Within HSE06, As4Te3 (space group R-3m) is found to have a calculated energy band gap of 0.0 eV.
Within r2SCAN+rVV10, K3Ce2PuSe6 (space group C2/m) is found to have an average QTAIM charge of K of 0.80 e, an average QTAIM charge of Ce of 1.81 e, an average QTAIM charge of Pu of 1.75 e and an average QTAIM charge of Se of -1.30 e.
Within r²SCAN, BaMgAl (space group I4/mmm) is found to have an average Bader volume per Ba atom of 34.7 Å^3, an average Bader volume per Mg atom of 11.6 Å^3 and an average Bader volume per Al atom of 49.8 Å^3.
CaPdAl3 (space group I4mm) was studied in r²SCAN, where its bare conduction-electron plasma energy Ep equals 6.03 eV, its minimum Drude plasma frequency over polarization directions equals 5.94 eV, its position of the lowest plasmon resonance equals 13.30 eV, its plasmonic quality factor −ε1/ε2 at 633 nm equals 0.82, its solar energy absorption of an opaque layer equals 32 % and its visible light transmission (VLT) through a 10 nm film equals 34 %.